Computed values

1. zirconium mononitride (Fm$\bar{3}$m, No. 225), random substitution of zirconium by molybdenum, 2.9 per 100 lattice sites, or 6% of the Zr sites: DFT (PBEsol) smallest nearest-neighbour separation between molybdenum atoms 3.31 angstrom, closest Mo···Zr contact 3.02 angstrom, closest Mo···N contact 2.21 angstrom, smallest nearest-neighbour separation between zirconium atoms 3.11 angstrom, closest Zr···N contact 2.20 angstrom, smallest nearest-neighbour separation between nitrogen atoms 3.06 angstrom